DFT results

Calculations on Si3H8 adsorbed on Ni/Si-terminated NiSi(111) precovered with 1.9 dmap per nm² (1.54 nm² cell, dmap: 1-dimethylamino-2-propoxide) with RPBE//rev-vdW-DF2 (remark: the same calculation in rev-vdW-DF2 missed its lab check on clean surfaces; an adsorbed state may be short-lived; it may split as it lands; the layer has a lower arrangement that the search missed) yield an adsorption energy E_ads (negative = bound) of 0.15 eV.
Calculations on MoBr4 adsorbed on Si-terminated tetragonal MoSi2(112) precovered with 16.9 Si per nm² (1.24 nm² cell) with RPBE//rev-vdW-DF2 (remark: the same calculation in rev-vdW-DF2 missed its lab check on clean surfaces; the surface itself rearranges; the layer rearranges into a lower form than its reference; an adsorbed state may be short-lived; the layer has a lower arrangement that the search missed) yield an adsorption energy E_ads (negative = bound) of -1.12 eV.
With rev-vdW-DF2, we obtain for NO on the (111) surface of rhodium precovered with 6.0 chlorine atoms per nm² (cell cross-section 1.01 nm^2) (remark: this method missed its lab check on clean surfaces) an adsorption energy E_ads (negative = bound) of -2.29 eV and an adsorption energy difference from the bare surface (positive if weaker) of 0.39 eV.
Calculations on Si2Cl6/CoSi(100) (Co/Si termination, acac precoverage 2.6 × 10¹⁴ cm⁻²) (1.56 nm² cell, acac: acetylacetonate) with r2SCAN+rVV10//rev-vdW-DF2 (remark: the same calculation in rev-vdW-DF2 missed its lab check on clean surfaces; the slab's lower magnetic state isn't used) yield an adsorption energy E_ads (negative = bound) of -0.55 eV.
Calculations on the H2 adsorbate on the RhAl(110) slab with mixed Al–Rh termination and a pre-existing H adlayer of 13.8 atoms/nm² (cell cross-section 1.01 nm^2) with RPBE//rev-vdW-DF2 (remark: the same calculation in rev-vdW-DF2 missed its lab check on clean surfaces) yield an adsorption energy E_ads (negative = bound) of 0.01 eV.
With RPBE-D3//r2SCAN+rVV10, we obtain for hexafluorobutadiene adsorbed on bare GaN(10-10) (coverage 1.01 per nm², intact) (remark: not checked against measurements) an adsorption energy (negative if bound) of -2.59 eV.
With RPBE//rev-vdW-DF2, we obtain for Ir(CH2CHCH2)3 on the (211) surface of iridium precovered with 7.7 oxygen atoms per nm² (cell cross-section 1.82 nm^2) (remark: the same calculation in rev-vdW-DF2 missed its lab check on clean surfaces) an adsorption energy E_ads (negative = bound) of -0.10 eV.
Calculations on Al(CH3)3 adsorbed on the CH3-precovered (8.6 nm⁻²), Al/Sc-terminated Al3Sc(111) surface (cell cross-section 1.16 nm^2) with r2SCAN+rVV10//rev-vdW-DF2 (remark: the same calculation in rev-vdW-DF2 missed its lab check on clean surfaces) yield an adsorption energy E_ads (negative = bound) of -0.64 eV.
Calculations on MoF6 on rutile SnO2(110) with a fluorinated surface of 4.7 terminal and 4.7 bridging F per nm² (not dissociated, surface concentration 0.78E14 cm-2) with HSE06-D3//r2SCAN+rVV10 (remark: not checked against measurements; depends on the slab's thickness) yield an adsorption energy (negative if bound) of -0.39 eV.
With HSE06-D3//r2SCAN+rVV10, we obtain for pyridine adsorbed on diamond(111), with one H on each top C atom (not dissociated, surface concentration 1.14E14 cm-2) (remark: not checked against measurements) an adsorption energy (negative if bound) of -0.43 eV.
Calculations on C6H6 on Ru/Si-terminated CsCl-type RuSi(110) precovered with 14.4 Si atoms per square nanometre (cell cross-section 0.97 nm^2) with r2SCAN+rVV10//rev-vdW-DF2 (remark: the same calculation in rev-vdW-DF2 missed its lab check on clean surfaces) yield an adsorption energy E_ads (negative = bound) of -0.53 eV.
With optB88-vdW//rev-vdW-DF2, we obtain for HCOOH/Ru(10-15) with 1.8 preadsorbed C6H5C2H5 per nm² (1.69 nm² cell, PhEt: ethylbenzene) (remark: the same calculation in rev-vdW-DF2 missed its lab check on clean surfaces; an adsorbed state may be short-lived) an adsorption energy E_ads (negative = bound) of -1.27 eV.
With rev-vdW-DF2, we obtain for adsorbed AlH(CH3)2 on Al/Ru-terminated RuAl(110) (remark: this method missed its lab check; some starts fell apart, so it may be short-lived) an adsorption energy E_ads (negative = bound) of -2.81 eV and a ΔEf (vs. Al(s), CH4(g), H2(g)) of -1.02 eV.
With RPBE//rev-vdW-DF2, we obtain for Al(acac)(CH3)2 adsorbed on Al-terminated Ni2Al3(10-11) (acac: acetylacetonate) (remark: the same calculation in rev-vdW-DF2 missed its lab check) an adsorption energy E_ads (negative = bound) of -0.87 eV and a formation energy relative to Al(s), CH4(g), H2O(g) and H2(g) of 4.93 eV.
With r2SCAN+rVV10, we obtain for HfCp(NMe2)3 adsorbed on Si(111), with one Cl on each top Si atom (not dissociated, surface concentration 0.87E14 cm-2) (remark: not checked against measurements; the gap nearly closes, so it's sensitive to the cell and method) an adsorption energy (negative if bound) of -0.60 eV.
Calculations on SiH3Cl on CO-covered, Si-terminated NiSi2(111) (CO coverage 7.8 nm⁻²) (cell cross-section 1.15 nm^2) with rev-vdW-DF2 (remark: this method missed its lab check on clean surfaces; the surface itself rearranges; the layer rearranges into a lower form than its reference; an adsorbed state may be short-lived; the layer has a lower arrangement that the search missed; the layer is metastable) yield an adsorption energy E_ads (negative = bound) of -0.38 eV and an adsorption energy difference from the bare surface (positive if weaker) of -0.09 eV.
Calculations on pyridine adsorbed on AlN(10-10), with one OH on each top Al and one H on each top N (not dissociated, surface concentration 1.08E14 cm-2) with r2SCAN+rVV10 in VASP (remark: not checked against measurements; the surface is metastable, as it has a lower form) yield an adsorption energy (negative if bound) of -0.62 eV.
Calculations on SiMe4 adsorbed on bare MgO(100) (not dissociated, surface concentration 0.71E14 cm-2) with r2SCAN+rVV10 (remark: not checked against measurements) yield an adsorption energy (negative if bound) of -0.42 eV.
Calculations on CO2 adsorbed on aminated monoclinic HfO2(001), with 3.8 bridging NH2 and 3.8 bridging OH per nm² (coverage 0.95 per nm², intact) with r2SCAN+rVV10 (remark: not checked against measurements; the surface is metastable, as it has a lower form; at best metastable, as a reacted form is lower in r2SCAN+rVV10) yield an adsorption energy (negative if bound) of -0.49 eV.
With r2SCAN+rVV10, we obtain for the H2/wurtzite ZnO(10-10) adsorption system, fluorinated surface with 11.9 fluorine atoms/nm² (not dissociated, surface concentration 0.75E14 cm-2) (remark: not checked against measurements; the surface is metastable, as it has a lower form) an adsorption energy (negative if bound) of -0.09 eV.
Calculations on N2 on bare h-La2O3(0001) (not dissociated, surface concentration 0.83E14 cm-2) with RPBE-D3//r2SCAN+rVV10 yield an adsorption energy (negative if bound) of -0.13 eV.
Calculations on adsorbed CH3C(O)CHCCH2 on the Al/Cu-terminated (001) facet of the η2 phase of CuAl (lattice parameters a > c > b) with RPBE//rev-vdW-DF2 (remark: the same calculation in rev-vdW-DF2 missed its lab check) yield an adsorption energy E_ads (negative = bound) of -2.09 eV and a formation energy w.r.t. CH4(g) + H2O(g) + H2(g) of 5.66 eV.
With rev-vdW-DF2//r2SCAN+rVV10, we obtain for SiMe3Cl adsorbed on fluorinated α-Al2O3(1-102), with 8.2 terminal F and 8.2 bridging F per nm² (coverage 0.82 per nm², intact) (remark: not checked against measurements; the surface is metastable, as it has a lower form; a bond of the surface opens) an adsorption energy (negative if bound) of -1.06 eV.
With r2SCAN+rVV10, we obtain for hexafluoroacetylacetone (enol) adsorbed on bare GaAs(110) (coverage 0.74 per nm², intact) (remark: this method missed its lab check) an adsorption energy (negative if bound) of -1.02 eV.
Calculations on N2H4 on C-type (bixbyite) In2O3(111) after fluorination to 3.4 bridging F per square nanometre (not dissociated, surface concentration 0.56E14 cm-2) with r2SCAN+rVV10 (remark: not checked against measurements) yield an adsorption energy (negative if bound) of -1.73 eV.
Calculations on HNMe2 adsorbed on bare 4H-SiC(11-20) (coverage 0.93 per nm², intact) with ωB97M-V//r2SCAN+rVV10 (remark: the same calculation in r2SCAN+rVV10 missed its lab check) yield an adsorption energy (negative if bound) of -2.46 eV.
With rev-vdW-DF2//r2SCAN+rVV10, we obtain for B2H6 on hydroxylated β-Ga2O3(010) (5.8 terminal and 5.8 bridging OH per nm²) (not dissociated, surface concentration 0.73E14 cm-2) (remark: not checked against measurements) an adsorption energy (negative if bound) of -0.38 eV.
Calculations on CoCp2 adsorbed on bare TiN(111), ending in Ti (coverage 1.08 per nm², intact) with rev-vdW-DF2 (remark: the same calculation in r2SCAN+rVV10 missed its lab check; partly dissociated, with a bond stretched by over 18%) yield an adsorption energy (negative if bound) of -6.40 eV.
Calculations on Ti(NMe2)4 adsorbed on chlorinated rutile TiO2(110), with 2.6 terminal Cl and 2.6 bridging Cl per nm² (coverage 0.87 per nm², intact) with HSE06-D3//r2SCAN+rVV10 (remark: not checked against measurements; the program warned about an electronic state; the gap nearly closes, so it's sensitive to the cell and method; depends on the slab's thickness) yield an adsorption energy (negative if bound) of -1.13 eV.
Calculations on I adsorbed on the Si-terminated (112) surface of tetragonal WSi2 with 4.8 preadsorbed Cl atoms per nm² (cell cross-section 1.24 nm^2) with rev-vdW-DF2 (remark: this method missed its lab check on clean surfaces; the surface itself rearranges; the layer rearranges into a higher form than its reference, and a lower one may exist) yield an adsorption energy E_ads (negative = bound) of -1.98 eV and an adsorption energy difference from the bare surface (positive if weaker) of 0.77 eV.
With r2SCAN+rVV10//rev-vdW-DF2, we obtain for H2(ads) on θ-CuAl2(001) (Al-term., 7.5 I/nm² preadsorbed) (cell cross-section 1.46 nm^2) (remark: the same calculation in rev-vdW-DF2 missed its lab check on clean surfaces; the surface itself rearranges; may include a further rebuilding of the surface) an adsorption energy E_ads (negative = bound) of -0.05 eV and an adsorption energy difference from the bare surface (positive if weaker) of 0.00 eV.
With RPBE-D3//r2SCAN+rVV10, we obtain for HCOOH adsorbed on bare β-Si3N4(0001) (coverage 0.67 per nm², intact) (remark: not checked against measurements; the surface is metastable, as it has a lower form; at best metastable, as a reacted form is lower in r2SCAN+rVV10) an adsorption energy (negative if bound) of -2.21 eV.